According to r2SCAN, the neutral v(N) defect in GaHf3N2 [P63/mmc] has a total magnetic moment difference (cell with one vacancy minus perfect cell) of 0.00 μB.

According to r2SCAN, the neutral v(Cu) defect in ZrPd2Cu [I4/mmm] has a total magnetic moment difference (cell with one vacancy minus perfect cell) of 0.00 μB.

According to r2SCAN, a neutral Mo vacancy in Mo3Al8 [C2/m] has a total magnetic moment difference (cell with one vacancy minus perfect cell) of 0.00 μB.

At the r2SCAN level, the neutral v(O) defect in langasite-type Ba3Ga3TaSi2O14 shows a total magnetic moment difference (cell with one vacancy minus perfect cell) of 0.00 μB.